DFT results

According to r2SCAN, a Ge dangling bond (backed by two Ge and one O) with P in place of the Ge near the interface of Al2O3 on Ge(001) (0.2 Å into the Ge from interface 2, the lower (001) face of Ge against Al2O3) (remark: one site in one model; not checked against measurements) has a passivation reaction energy (negative if exothermic) exchanging atoms with black P and Ge (Fermi level at mid-gap of Ge) of -0.30 eV.